Calculated properties

transition-state theory on HSE06-D3(BJ)//r2SCAN+rVV10 with a ωB97M-V cluster correction gives the etch step (*Ge)SiHCl2 + HCl(g) → *GeH + SiHCl3(g) (HCl breaking the last Si-Ge back bond) on Ge(111) with a monolayer of H (one on each outermost Ge atom) (1.25 nm² supercell) (remark: r2SCAN+rVV10 missed its lab check on barriers) a log10 of the reaction rate per free site in s⁻¹ from the gas phase at 1 Torr and 25 °C of -23.2, a log10 of the reaction rate per free site in s⁻¹ from the gas phase at 1 Torr and 250 °C of -12.1, a log10 of the reaction rate per free site in s⁻¹ from the gas phase at 1 Torr and 600 °C of -6.0, a common logarithm of the rate coefficient in s⁻¹ for crossing the barrier from the adsorbed state at 25 °C of -18.1 and a common logarithm of the rate coefficient in s⁻¹ for crossing the barrier from the adsorbed state at 250 °C of -5.7.

transition-state theory on rev-vdW-DF2//r2SCAN+rVV10 gives the etch step *Ge + *OH + HCl(g) → *Ge-Cl + H2O(g) (HCl turning OH into H2O; once the site has reacted with 1 HCl) on clean (110) face of GeO2 in the tetragonal rutile structure (1.07 nm² supercell) (remark: not checked against measurements; sensitive to the slab's thickness; the products lie above the transition state) a log10 of the reaction rate per free site in s⁻¹ from the gas phase at 1 Torr and 600 °C of 4.5, a common logarithm of the rate coefficient in s⁻¹ for crossing the barrier from the adsorbed state at 25 °C of 11.4, a common logarithm of the rate coefficient in s⁻¹ for crossing the barrier from the adsorbed state at 250 °C of 11.6 and a common logarithm of the rate coefficient in s⁻¹ for crossing the barrier from the adsorbed state at 600 °C of 11.8.

transition-state theory on rev-vdW-DF2//r2SCAN+rVV10 predicts that the etch step *Y + *OH + HF(g) → *Y-F + H2O(g) (HF turning OH into H2O; once the site has reacted with 1 HF) on adsorbate-free bixbyite Y2O3(111) (1.94 nm² supercell) (remark: not checked against measurements; a higher saddle may lie on the way; the barrier may be largely the molecule's release from another site) has a log10 of the reaction rate per free site in s⁻¹ from the gas phase at 1 Torr and 600 °C of 3.1, a common logarithm of the rate coefficient in s⁻¹ for crossing the barrier from the adsorbed state at 25 °C of -4.4, a common logarithm of the rate coefficient in s⁻¹ for crossing the barrier from the adsorbed state at 250 °C of 3.2 and a common logarithm of the rate coefficient in s⁻¹ for crossing the barrier from the adsorbed state at 600 °C of 7.2.

transition-state theory on r2SCAN+rVV10 gives the etch step CH2F2(g) → CH2F (on 1 P) + F (on 1 In) (CH2F2 breaking its C-F bond) on bare (110) facet of InP (surface unit cell of 1.47 nm²) (remark: not checked against measurements) a log10 of the reaction rate per free site (s⁻¹) from the gas at 1 Torr and 25 °C of -6.2, a log10 of the reaction rate per free site (s⁻¹) from the gas at 1 Torr and 250 °C of -2.8, a log10 of the reaction rate per free site (s⁻¹) from the gas at 1 Torr and 600 °C of -0.8, a log10 of the unimolecular rate constant in s⁻¹ at 25 °C, adsorbed state to transition state of -2.2, a log10 of the unimolecular rate constant in s⁻¹ at 250 °C, adsorbed state to transition state of 3.8 and a log10 of the unimolecular rate constant in s⁻¹ at 600 °C, adsorbed state to transition state of 7.0.

transition-state theory on RPBE//r2SCAN+rVV10 predicts that the etch step (*GeH)(*Si)2Si(OH) + HCl(g) → (*GeH)(*Si)SiCl(OH) + *SiH (HCl breaking the Si-Si back bond) on Si0.5Ge0.5(100), with OH on each dimer's Si and H on its Ge, on alternate sides of the row (at a site where one Si atom starts bonded to O at 1.66, Si at 2.35, Si at 2.37, Ge at 2.47 Å, 1.22 nm² cell) (remark: r2SCAN+rVV10 missed its lab check on barriers; a lower path may exist; one random arrangement of the alloy) has a log10 of the reaction rate per free site (s⁻¹) from the gas at 1 Torr and 25 °C of -24.9, a log10 of the reaction rate per free site (s⁻¹) from the gas at 1 Torr and 250 °C of -13.0, a log10 of the reaction rate per free site (s⁻¹) from the gas at 1 Torr and 600 °C of -6.6 and a log10 of the unimolecular rate constant in s⁻¹ at 25 °C, adsorbed state to transition state of -16.7.

transition-state theory on rev-vdW-DF2//r2SCAN+rVV10 gives the reaction Sb(CH3)3(g) → Sb(CH3)2* + CH3* (dissociative adsorption; Sb(CH3)2 goes to the Ga atom and CH3 to the As atom) at two bonded surface atoms (bare Ga and bare As) on clean GaAs(111)A-2×2 (1.66 nm² cell) (remark: r2SCAN+rVV10 missed its lab check on barriers; a structure isn't fully relaxed) a log10 of the reaction rate per free site in s⁻¹ from the gas at 1 Torr and 400 °C of -11.6, a log10 of the reaction rate per free site in s⁻¹ from the gas at 1 Torr and 550 °C of -9.2, a log10 of the reaction rate per free site in s⁻¹ from the gas at 1 Torr and 700 °C of -7.4, a log10 of the rate coefficient in s⁻¹ for crossing the barrier out of the adsorbed state at 400 °C of -4.2, a log10 of the rate coefficient in s⁻¹ for crossing the barrier out of the adsorbed state at 550 °C of -1.0 and a log10 of the rate coefficient in s⁻¹ for crossing the barrier out of the adsorbed state at 700 °C of 1.2.

transition-state theory on HSE06-D3(BJ)//r2SCAN+rVV10 predicts that the reaction AsH3(g) + H* → AsH2* + H2(g) (exchange with a surface group; the two bonds swap partners) at a surface Sn atom next to Ge on Ge(001)-(2×1):H (surface cell area 2.56 nm²) (remark: not checked against measurements) has a log10 of the reaction rate per free site in s⁻¹ from the gas at 1 Torr and 300 °C of -8.5, a log10 of the reaction rate per free site in s⁻¹ from the gas at 1 Torr and 400 °C of -6.8, a log10 of the reaction rate per free site in s⁻¹ from the gas at 1 Torr and 500 °C of -5.5, a log10 of the rate coefficient in s⁻¹ for crossing the barrier out of the adsorbed state at 300 °C of -1.2, a log10 of the rate coefficient in s⁻¹ for crossing the barrier out of the adsorbed state at 400 °C of 0.8 and a log10 of the rate coefficient in s⁻¹ for crossing the barrier out of the adsorbed state at 500 °C of 2.3.

transition-state theory on HSE06-D3(BJ)//r2SCAN+rVV10 gives the etch step (*NH)2(*O)SiF + H(g) → (*NH)2SiHF + *O• (H• breaking the Si-O back bond, from the Si side; NH in place of two of the site's O neighbours) on hydroxylated α-cristobalite SiO2(101) (4.9 OH/nm², single silanols) (1.63 nm² supercell) (remark: this method missed its lab check on barriers; a lower path may exist; semilocal DFT tends to lower or remove radicals' barriers; the saddle may be that of another motion) a log10 of the reaction rate per free site in s⁻¹ from the gas phase at 1 Torr and 25 °C of -34.5, a log10 of the reaction rate per free site in s⁻¹ from the gas phase at 1 Torr and 250 °C of -17.5 and a log10 of the reaction rate per free site in s⁻¹ from the gas phase at 1 Torr and 600 °C of -8.6.

transition-state theory on HSE06-D3(BJ)//r2SCAN+rVV10 with a ωB97M-V cluster correction gives the etch step (*Si)3Si(OH) + HCl(g) → (*Si)2SiCl(OH) + *SiH (HCl breaking the Si-Si back bond) on OH-Si(111) (every atop Si site bearing one OH) (1.15 nm² supercell) (remark: r2SCAN+rVV10 missed its lab check on barriers; a higher saddle may lie on the way; a lower path may exist; the saddle covers only a later part of the step) a log10 of the reaction rate per free site in s⁻¹ from the gas phase at 1 Torr and 25 °C of -19.0, a log10 of the reaction rate per free site in s⁻¹ from the gas phase at 1 Torr and 250 °C of -9.8, a log10 of the reaction rate per free site in s⁻¹ from the gas phase at 1 Torr and 600 °C of -4.8, a common logarithm of the rate coefficient in s⁻¹ for crossing the barrier from the adsorbed state at 25 °C of -14.8, a common logarithm of the rate coefficient in s⁻¹ for crossing the barrier from the adsorbed state at 250 °C of -2.7 and a common logarithm of the rate coefficient in s⁻¹ for crossing the barrier from the adsorbed state at 600 °C of 3.7.

transition-state theory on HSE06-D3(BJ)//r2SCAN+rVV10 with a CCSD(T) cluster correction predicts that the etch step (*N)2SiF2 + H2O(g) → (*N)SiF2(OH) + *NH (H2O breaking the Si-N back bond; once the site has reacted with 1 HF; the site also has a dative bond to *NH2) on β-Si3N4(0001) slab covered with 6.0 F/nm² and 6.0 NH/nm² (1.50 nm² supercell) (remark: r2SCAN+rVV10 missed its lab check on barriers; a higher saddle may lie on the way; a lower path may exist) has a log10 of the reaction rate per free site in s⁻¹ from the gas phase at 1 Torr and 25 °C of -14.1, a log10 of the reaction rate per free site in s⁻¹ from the gas phase at 1 Torr and 250 °C of -7.5, a log10 of the reaction rate per free site in s⁻¹ from the gas phase at 1 Torr and 600 °C of -4.0, a common logarithm of the rate coefficient in s⁻¹ for crossing the barrier from the adsorbed state at 25 °C of -9.8, a common logarithm of the rate coefficient in s⁻¹ for crossing the barrier from the adsorbed state at 250 °C of -1.1 and a common logarithm of the rate coefficient in s⁻¹ for crossing the barrier from the adsorbed state at 600 °C of 3.5.

transition-state theory on rev-vdW-DF2//r2SCAN+rVV10 gives the reaction H(g) + F* → HF(g) (abstraction by a radical) at a surface Si atom on otherwise H-covered 4H-SiC(11-20) (a neighbouring C bears H, 1.07 nm² cell) (remark: r2SCAN+rVV10 missed its lab check on barriers; a barrierless path may exist; a lower path may exist) a log10 of the reaction rate per free site in s⁻¹ from the gas at 1 Torr and 1100 °C of 1.7, a log10 of the reaction rate per free site in s⁻¹ from the gas at 1 Torr and 1350 °C of 2.4 and a log10 of the reaction rate per free site in s⁻¹ from the gas at 1 Torr and 1600 °C of 2.9.

transition-state theory on HSE06-D3(BJ)//r2SCAN+rVV10 predicts that the etch step CH2F2(g) → CH2F (on 1 La and 1 O) + F (on 3 La), with the surface's La-O formed (CH2F2 breaking its C-F bond) on bare hexagonal La2O3(0001) (1.20 nm² cell) (remark: not checked against measurements; a lower path may exist) has a log10 of the reaction rate per free site in s⁻¹ from the gas phase at 1 Torr and 25 °C of -30.4, a log10 of the reaction rate per free site in s⁻¹ from the gas phase at 1 Torr and 250 °C of -16.4, a log10 of the reaction rate per free site in s⁻¹ from the gas phase at 1 Torr and 600 °C of -8.7, a common logarithm of the rate coefficient in s⁻¹ for crossing the barrier from the adsorbed state at 25 °C of -24.9, a common logarithm of the rate coefficient in s⁻¹ for crossing the barrier from the adsorbed state at 250 °C of -8.7 and a common logarithm of the rate coefficient in s⁻¹ for crossing the barrier from the adsorbed state at 600 °C of 0.0.

transition-state theory on rev-vdW-DF2//r2SCAN+rVV10 predicts that the etch step Cl2(g) → Cl (on 1 Al) + Cl (on 1 O), with the surface's Al-O formed (Cl2 breaking its Cl-Cl bond) on clean amorphous Al2O3 surface (1.11 nm² supercell) (remark: not checked against measurements; one patch of a glass that a learned potential made) has a log10 of the reaction rate per free site in s⁻¹ from the gas phase at 1 Torr and 250 °C of 1.6, a log10 of the reaction rate per free site in s⁻¹ from the gas phase at 1 Torr and 600 °C of 1.9, a common logarithm of the rate coefficient in s⁻¹ for crossing the barrier from the adsorbed state at 25 °C of 1.2, a common logarithm of the rate coefficient in s⁻¹ for crossing the barrier from the adsorbed state at 250 °C of 6.0 and a common logarithm of the rate coefficient in s⁻¹ for crossing the barrier from the adsorbed state at 600 °C of 8.5.

transition-state theory on HSE06-D3(BJ)//r2SCAN+rVV10 gives the ligand transfer F* + Ga(CH3)3 → CH3* + GaF(CH3)2, which hands CH3 to a top La atom (originally bonded to 9 F) on (0001) surface of LaF3 (surface unit cell of 1.33 nm²) (remark: r2SCAN+rVV10 missed its lab check on barriers; a higher saddle may lie on the way; a lower path may exist; the products lie above the transition state) a log10 of the reaction rate per free site (s⁻¹) from the gas at 1 Torr and 150 °C of -9.9, a log10 of the reaction rate per free site (s⁻¹) from the gas at 1 Torr and 250 °C of -8.2, a log10 of the reaction rate per free site (s⁻¹) from the gas at 1 Torr and 350 °C of -7.0, a log10 of the unimolecular rate constant in s⁻¹ at 150 °C, adsorbed state to transition state of -9.2, a log10 of the unimolecular rate constant in s⁻¹ at 250 °C, adsorbed state to transition state of -5.2 and a log10 of the unimolecular rate constant in s⁻¹ at 350 °C, adsorbed state to transition state of -2.4.

transition-state theory on r2SCAN+rVV10 gives the reaction O-SnI3* + H2O → O-SnI2(OH)* + HI (co-reactant's ligand exchange; following O-H* + SnI4 → O-SnI3* + HI; the grafted Sn is bonded to one O and one OH of the surface) on hydroxylated rutile SnO2(110), with 4.7 terminal OH and 4.7 bridging OH per nm² (1.29 nm² surface cell) (remark: this method missed its lab check on barriers; sensitive to the slab's thickness; the products lie above the transition state; the saddle may be that of another motion) a log10 of the reaction rate per free site (s⁻¹) from the gas phase at 1 Torr and 100 °C of -2.4, a log10 of the reaction rate per free site (s⁻¹) from the gas phase at 1 Torr and 200 °C of -1.2, a log10 of the reaction rate per free site (s⁻¹) from the gas phase at 1 Torr and 300 °C of -0.4, a log10 of the reaction rate per free site (s⁻¹) from the gas phase at 1 Torr and 400 °C of 0.2, a common logarithm of the rate coefficient in s⁻¹ for reaction from the adsorbed state at T = 100 °C of -0.5 and a common logarithm of the rate coefficient in s⁻¹ for reaction from the adsorbed state at T = 200 °C of 2.6.

transition-state theory on RPBE//r2SCAN+rVV10 gives the ligand transfer F* + SOCl2 → Cl* + SOFCl, which hands Cl to a top Sc atom (originally bonded to 5 F) on ScF3(100) at its fivefold site (surface unit cell of 1.62 nm²) (remark: r2SCAN+rVV10 missed its lab check on barriers; a lower path may exist) a log10 of the reaction rate per free site (s⁻¹) from the gas at 1 Torr and 150 °C of -9.6, a log10 of the reaction rate per free site (s⁻¹) from the gas at 1 Torr and 250 °C of -7.7, a log10 of the reaction rate per free site (s⁻¹) from the gas at 1 Torr and 350 °C of -6.4, a log10 of the unimolecular rate constant in s⁻¹ at 150 °C, adsorbed state to transition state of -0.6, a log10 of the unimolecular rate constant in s⁻¹ at 250 °C, adsorbed state to transition state of 1.9 and a log10 of the unimolecular rate constant in s⁻¹ at 350 °C, adsorbed state to transition state of 3.6.

transition-state theory on r2SCAN+rVV10 predicts that the reaction H2(g) + CH3* → H* + CH4(g) (exchange with a surface group; the molecule's H atom bonds to the surface group's C atom, and the rest of the molecule stays on the surface) at a surface Al atom on otherwise unpassivated AlAs(110) surface (with an H-terminated As neighbour, 1.36 nm² supercell) (remark: not checked against measurements) has a log10 of the reaction rate per free site in s⁻¹ from the gas at 1 Torr and 400 °C of -4.4, a log10 of the reaction rate per free site in s⁻¹ from the gas at 1 Torr and 550 °C of -3.0 and a log10 of the reaction rate per free site in s⁻¹ from the gas at 1 Torr and 700 °C of -2.0.

transition-state theory on rev-vdW-DF2//r2SCAN+rVV10 gives the reaction ZnEt2 → ZnEt* + Et* (dissociative adsorption) on ML h-BN (1.35 nm² surface cell) (remark: r2SCAN+rVV10 missed its lab check on barriers) a log10 of the reaction rate per free site (s⁻¹) from the gas phase at 1 Torr and 100 °C of -13.8, a log10 of the reaction rate per free site (s⁻¹) from the gas phase at 1 Torr and 200 °C of -10.9, a log10 of the reaction rate per free site (s⁻¹) from the gas phase at 1 Torr and 300 °C of -9.0, a log10 of the reaction rate per free site (s⁻¹) from the gas phase at 1 Torr and 400 °C of -7.6, a common logarithm of the rate coefficient in s⁻¹ for reaction from the adsorbed state at T = 100 °C of -7.5 and a common logarithm of the rate coefficient in s⁻¹ for reaction from the adsorbed state at T = 200 °C of -3.5.

transition-state theory on HSE06-D3(BJ)//r2SCAN+rVV10 predicts that the etch step SF6(g) → F (on 1 Hf) + SF5 (on 1 Hf and 1 O) (SF6 breaking its S-F bond) on bare a-HfO2 (surface unit cell of 1.19 nm²) (remark: not checked against measurements; a lower path may exist; one patch of a glass that a learned potential made) has a log10 of the reaction rate per free site (s⁻¹) from the gas at 1 Torr and 25 °C of -17.5, a log10 of the reaction rate per free site (s⁻¹) from the gas at 1 Torr and 250 °C of -8.3, a log10 of the reaction rate per free site (s⁻¹) from the gas at 1 Torr and 600 °C of -3.2, a log10 of the unimolecular rate constant in s⁻¹ at 25 °C, adsorbed state to transition state of -13.6, a log10 of the unimolecular rate constant in s⁻¹ at 250 °C, adsorbed state to transition state of -1.7 and a log10 of the unimolecular rate constant in s⁻¹ at 600 °C, adsorbed state to transition state of 4.7.

transition-state theory on HSE06-D3(BJ)//r2SCAN+rVV10 predicts that the ligand transfer F* + SOCl2 → Cl* + SOFCl, which hands Cl to a top Ga atom (originally bonded to 5 F) on GaF3(01-12) at its fivefold site (surface unit cell of 2.01 nm²) (remark: r2SCAN+rVV10 missed its lab check on barriers; the barrier may be largely the molecule's release from another site) has a log10 of the reaction rate per free site (s⁻¹) from the gas at 1 Torr and 250 °C of 1.3, a log10 of the reaction rate per free site (s⁻¹) from the gas at 1 Torr and 350 °C of 1.1, a log10 of the unimolecular rate constant in s⁻¹ at 150 °C, adsorbed state to transition state of -0.4, a log10 of the unimolecular rate constant in s⁻¹ at 250 °C, adsorbed state to transition state of 2.0 and a log10 of the unimolecular rate constant in s⁻¹ at 350 °C, adsorbed state to transition state of 3.7.

transition-state theory on RPBE//r2SCAN+rVV10 gives the etch step (*C)3CF + HF(g) → (*C)2CF2 + *CH (HF breaking the C-C back bond) on diamond(111) with one F on each top C atom (0.88 nm² supercell) (remark: r2SCAN+rVV10 missed its lab check on barriers) a log10 of the reaction rate per free site in s⁻¹ from the gas phase at 1 Torr and 25 °C of -177.5, a log10 of the reaction rate per free site in s⁻¹ from the gas phase at 1 Torr and 250 °C of -100.3 and a log10 of the reaction rate per free site in s⁻¹ from the gas phase at 1 Torr and 600 °C of -59.2.

transition-state theory on HSE06-D3(BJ)//r2SCAN+rVV10 predicts that the ligand transfer F* + SiBr4 → Br* + SiFBr3, which hands Br to a top In atom (originally bonded to 6 F) on (01-12) surface of InF3 (surface unit cell of 1.17 nm²) (remark: r2SCAN+rVV10 missed its lab check on barriers) has a log10 of the reaction rate per free site (s⁻¹) from the gas at 1 Torr and 150 °C of 2.4, a log10 of the reaction rate per free site (s⁻¹) from the gas at 1 Torr and 250 °C of 2.1, a log10 of the reaction rate per free site (s⁻¹) from the gas at 1 Torr and 350 °C of 1.9, a log10 of the unimolecular rate constant in s⁻¹ at 150 °C, adsorbed state to transition state of 8.5, a log10 of the unimolecular rate constant in s⁻¹ at 250 °C, adsorbed state to transition state of 9.2 and a log10 of the unimolecular rate constant in s⁻¹ at 350 °C, adsorbed state to transition state of 9.7.

transition-state theory on ωB97M-V//r2SCAN+rVV10 gives the reaction O-Sn(tBu)(NMe2)2* + H2O → O-Sn(tBu)(NMe2)(OH)* + HNMe2 (co-reactant's ligand exchange; following O-H* + Sn(tBu)(NMe2)3 → O-Sn(tBu)(NMe2)2* + HNMe2; the grafted Sn is bonded to one O of the surface) on hydroxylated bixbyite In2O3(111) surface with a bridging OH density of 3.4 nm⁻² (surface cell area 1.78 nm²) (remark: r2SCAN+rVV10 missed its lab check on barriers; a higher saddle may lie on the way) a log10 of the reaction rate per free site in s⁻¹ from the gas at 1 Torr and 100 °C of -4.3, a log10 of the reaction rate per free site in s⁻¹ from the gas at 1 Torr and 200 °C of -3.0, a log10 of the reaction rate per free site in s⁻¹ from the gas at 1 Torr and 300 °C of -2.0, a log10 of the reaction rate per free site in s⁻¹ from the gas at 1 Torr and 400 °C of -1.4, a log10 of the rate coefficient in s⁻¹ for crossing the barrier out of the adsorbed state at 100 °C of -3.3 and a log10 of the rate coefficient in s⁻¹ for crossing the barrier out of the adsorbed state at 200 °C of 0.0.

transition-state theory on HSE06-D3(BJ)//r2SCAN+rVV10 gives the ligand transfer F* + Ga(CH3)3 → CH3* + GaF(CH3)2, which hands CH3 to a top Zr atom (originally bonded to 6 F) on β-ZrF4(100) (1.54 nm² cell) (remark: r2SCAN+rVV10 missed its lab check on barriers; a higher saddle may lie on the way; a lower path may exist; the products lie above the transition state) a log10 of the reaction rate per free site (s⁻¹) from the gas at 1 Torr and 250 °C of 4.4, a log10 of the reaction rate per free site (s⁻¹) from the gas at 1 Torr and 350 °C of 3.5, a log10 of the unimolecular rate constant in s⁻¹ at 150 °C, adsorbed state to transition state of 10.6, a log10 of the unimolecular rate constant in s⁻¹ at 250 °C, adsorbed state to transition state of 10.9 and a log10 of the unimolecular rate constant in s⁻¹ at 350 °C, adsorbed state to transition state of 11.1.